Computed values

When ScGa2F9 (P-3m1) is calculated with DFT (r2SCAN), the me* is 0.59 m_0.